With PBEsol, we obtain for Rb$_2$PbBr$_4$ in C2/m (remark: doubtful: it relaxed to a cell whose proportions differ from the given one's by over 8%) a formation energy of -1.52 eV per atom.
Calculations on TaW$_6$Ru in P4/mmm with vdW-DF3-opt1 yield a calculated band gap of 0.00 eV.
With BEEF-vdW, we obtain for SrPd$_4$O$_8$ in R$\bar{3}$m (ε$_{biax}$ = -1.5% in the (0001) plane) (remark: doubtful: the average over energy may be far from the value at the Fermi level itself, and can even change the other way) a density of states within about 0.4 eV of the Fermi level of 0.857 states/eV per atom.
Calculations on Mo$_2$SSe$_2$Te in P3m1 (ε$_{biax}$ = +1% in the (0001) plane) with optB88-vdW yield a calculated band gap of 0.29 eV.
Calculations on La3YSc2O9 in P3m1 (on the lattice of La3YLu2O9) with PBEsol yield a hole mass (harmonic mean over directions) of 3.994 m_e.
With r2SCAN, we obtain for MoWO$_6$ in P4mm (under uniaxial strain of -0.8% in the [110] direction) a calculated band gap of 0.49 eV.
Calculations on Sc$_4$GaC$_2$Bi in P$\bar{6}$m2 with BEEF-vdW yield a formation energy of -0.63 eV per atom.
With PBEsol, we obtain for Hg$_6$S$_4$SeTe in Cm a formation energy of -0.18 eV per atom.
With optB86b-vdW, we obtain for PdAg$_2$CuIn$_2$ in P3m1 (at the lattice parameters of NiAg$_2$CuIn$_2$) a density of states within about 0.2 eV of the Fermi level of 0.252 states/eV per atom.
Calculations on PtNi$_3$O$_6$ in R3 with MS1 (remark: not the ground state; doubtful: the gap is so narrow that the bands may be inverted) yield an electron effective mass of 0.74 electron masses.
Calculations on MnPt$_2$Co$_3$ in C2/m with r2SCAN+rVV10 yield a volume of 13.1 Å³ per atom.
Calculations on Ru$_2$Cu$_3$PtAl$_6$ in P4/mmm with r2SCAN yield a volume of 13.3 Å³ per atom.
With PET-OMat-S (machine-learned potential), we obtain for Ba3N2 in P-3m1 a volume of 31.8 Å³ per atom.
Calculations on Lu$_5$BiSe$_4$ in Immm with HSE06 yield a volume of 23.8 Å³ per atom.
Calculations on NiAl$_2$ in Fm$\bar{3}$m with PBEsol yield a volume of 14.9 Å³ per atom.
With BEEF-vdW, we obtain for CoRh$_6$Au in P4/mmm (remark: not the ground state) a density of states within about 0.4 eV of the Fermi level of 1.506 states/eV per atom and a largest spin moment on one atom of 1.832 μB.
Calculations on NaErTe2 in R-3m with MACE-MPA-0 (machine-learned potential) (remark: without LO-TO splitting) yield a highest zone-center phonon of 154 cm⁻¹.
Calculations on CaSF in C2/m with HSE06 yield an electron effective mass of 0.78 electron masses.
Calculations on C$_{28}$H$_{30}$O$_2$S$_2$ in P$\bar{1}$ with r2SCAN+D3(BJ) yield a hole mass (harmonic mean over directions) of 2.191 m_e.
With PET-OMat-S (machine-learned potential), we obtain for Y2Cu2O5 in P42/m a lowest optical phonon at the zone centre (negative if imaginary) of 96.59 cm⁻¹.
With rSCAN, we obtain for Ca$_3$STe$_2$ in P$\bar{3}$m1 (remark: doubtful: it includes the strain energy of another functional's geometry) a formation energy of -2.04 eV per atom.
Calculations on Zr$_4$HfAlN$_6$ in C2/m (+1% biaxial strain parallel to (001), zero out-of-plane strain) with PBEsol yield a density of states within about 0.4 eV of the Fermi level of 0.281 states/eV per atom, an energy relative to the unstrained cell of 3.322 meV/atom and a mean in-plane stress, positive in tension of 4.207 GPa.
With PBEsol, we obtain for Mg5NiIn in P4/mmm (remark: without LO-TO splitting) a highest zone-center phonon of 281 cm⁻¹.
With r2SCAN, we obtain for CaK2Se2 in P-3m1 a volume of 31.6 Å³ per atom.
Calculations on CsK$_5$P$_2$ in P3m1 with r2SCAN-L (remark: doubtful) yield a hole mass (harmonic mean over directions) of 2.185 m_e.
Calculations on KHI2 in R-3m with AM05 yield an elastic constant C13 of 5.67 GPa, an elastic constant C33 of 14.63 GPa, an elastic constant C44 of 1.00 GPa, a Poisson's ratio (Hill average) of 0.404, a longitudinal speed of sound in a polycrystal of 1.783 km/s and a transverse speed of sound in a polycrystal of 0.715 km/s.
With HSE06, we obtain for BAl3P2As2 in Cmm2 a density of 3.293 g/cm³, a mean distance to the nearest neighbour of 2.199 Å, a lattice constant a of 7.536 Å, a lattice constant b of 7.592 Å, a lattice constant c of 5.351 Å and a mean distance from the B site to its 4 nearest neighbours of 2.104 Å.
Calculations on gold(I) cyanide in R3m with rVV10 yield a volume of 18.6 Å³ per atom.
With LDA, we obtain for LaCoSn in P4/nmm a density of states within about 0.2 eV of the Fermi level of 0.803 states/eV per atom, a spin polarisation near the Fermi level of 2.56 %, a shear modulus (Hill average) of 20.26 GPa, a Young's modulus (Hill average) of 55.68 GPa, an elastic constant C11 of 124.9 GPa and an elastic constant C12 of 62.31 GPa.
Calculations on W$_2$TiSiC$_4$ in P3m1 with HSE06 yield a calculated band gap of 0.00 eV.
Calculations on L12 PdCu3 in Pm-3m (-0.75% uniaxial strain along [110]) with PBEsol yield an energy relative to the unstrained cell of 0.423 meV/atom and a uniaxial stress, positive in tension of -1.386 GPa.
With PBEsol, we obtain for Si5CSn4 in R3m (+1% biaxial strain in the (11-20) plane) a calculated band gap of 0.00 eV.